Computed values

- delafossite AgInO2 (R-3m), Hg substituting for In, 1 in 7: N12 ΔE_sub 4.35 eV
- Ga2CuMg6 (P-62m), neutral Mg monovacancy (VMg) (13-fold site), 27-atom supercell: DFT (r2SCAN) mean density of states in a window of roughly ±0.4 eV centred on EF 0.332 states/eV per atom
- SrCsBr3(11-20) (R3c), slab thickness = 8.4 Å: HSEsol calculated bandgap energy 5.33 eV
- Ni8Y3Ca (Cm): SCAN+rVV10 mean density of states in a window of roughly ±0.4 eV centred on EF 0.763 states/eV per atom
- Ca2H3Br (P-3m1): DFT (r2SCAN) average volume per atom 15.1 Å3/atom
- MnKF3, thin (100)-oriented layer, thickness: approx. 9 Å: DFT (PBEsol) (remark: not the ground state) lattice parameter a 5.896 Å, unit-cell parameter b 8.343 Å, mean nearest-neighbour distance 2.145 Å, height difference Δz between the highest and lowest atoms 7.872 Å
- Ta2LuLaO8 (P2), Sn replacing Ta (SnTa) (site 2 of 2), on 1 of 4 sublattice sites: DFT (r2SCAN) total spin magnetic moment of the cell 1 μ_B, largest local spin magnetic moment μ_spin 0.302 μ_B
- Hf2MgC (R3m): hybrid DFT (HSE06) (remark: doubtful: it includes the strain energy of another functional's geometry) E_form -0.53 eV/atom
- SrMgGe (Pnma), (001) surface, 8.5 Å film: DFT (r2SCAN) electron affinity (EA) 2.16 eV
- Sn4SiGe3 (Pmm2), neutral Ge vacancy (next to 2 Ge and 2 Sn), 32-atom cell, from the pure elements: DFT (r2SCAN) formation energy E_f 1.08 eV
- SrRhGeSi2 (I4mm): hybrid DFT (HSE06) mean density of states in a window of roughly ±0.4 eV centred on EF 0.322 states/eV per atom
- Sb16TeSe5 (P2/m): r²SCAN+rVV10 E_mix (ref. Sb8Te3 and Sb8Se3, both R-3m) 7.248 meV/atom
- Fe6GaGe (Fm-3m): vdW-DF-cx mean density of states in a window of roughly ±0.4 eV centred on EF 0.705 states/eV per atom, spin polarization ratio near the Fermi energy -42.91 %, largest local spin magnetic moment μ_spin 2.240 μ_B
- CdBiAsO5 (P-1): DFT (PBEsol) E_form -1.35 eV/atom
- PdPtFe4 (F-43m), Mn replacing Fe (MnFe), on 1 of 16 sublattice sites: DFT (PBEsol) lattice parameter a 6.654 Å, average of the 6 shortest interatomic distances from the doping site 2.344 Å, change in average atomic volume 0.000 %
- Pd2YSi (P63/mmc): PBEsol+DMFT largest local d moment surviving at long times in the paramagnet 0.000 μ_B, maximum instantaneous local moment of a d shell 0.756 μ_B, quasiparticle mass enhancement factor m*/mb 1.010
- SnTiS4 (P3m1), neutral Ti monovacancy (VTi) (site 2 of 2), 36-atom supercell: r²SCAN0 calculated largest gap near EF 2.259 eV, calculated electronic gap between occupied and empty levels 2.259 eV
- wurtzite-derived TiZnN2, vanadium replacing Ti, on 1 of 8 sublattice sites: hybrid DFT (HSE06) (remark: doubtful: it includes the strain energy of another functional's geometry) ΔE_sub 1.49 eV
- delta-Al3Ni2 (P-3m1), Sb substituting for Al (6-fold site), 1 in 18: r²SCAN+SOC mean density of states in a window of roughly ±0.4 eV centred on EF 0.246 states/eV per atom
- Zn4Mg4Te3Se5 (P1): PET-OMat-S+D3(BJ) (machine-learned potential) Hill-averaged shear modulus GH 17.80 GPa, modulus of elasticity (Hill average) 47.68 GPa, highest phonon frequency at q = 0 for the cell used in the calculation 309.2 cm^-1, E_mix (ref. MgZnTe2 and MgZnSe2, both Pm) 11.73 meV/atom, VRH Poisson's ratio 0.339, speed of sound (longitudinal, polycrystalline) 4.053 km/s
- Ir2Rh7 (P-31m), Fe substituting for Ir, 1 in 6: hybrid DFT (HSE06) mean density of states in a window of roughly ±0.4 eV centred on EF 0.867 states/eV per atom, spin polarization ratio near the Fermi energy 5.70 %, total spin magnetic moment of the cell 3.819 μ_B, largest local spin magnetic moment μ_spin 3.747 μ_B
- Ba2LiNaH6 (P4/mmm), Mg replacing Na (MgNa), on 1 of 4 sublattice sites: DFT (r2SCAN) lattice parameter a 4.115 Å, unit cell dimension c 8.218 Å, average of the 6 shortest interatomic distances from the doping site 1.946 Å, change in average atomic volume -0.714 %
- NiIr3 (P-6m2), neutral antisite Ni on the Ir sublattice (NiIr) (next to 12 Ir), supercell size: 36 atoms, chemical potential limit: Ir-rich: SevenNet-0 (machine-learned potential) formation energy E_f -0.10 eV
- YMg2As2, thin (11-20)-oriented layer, ca. 11 Å thick, in the ordered crystal's own setting: DFT-LDA calculated bandgap energy 0.00 eV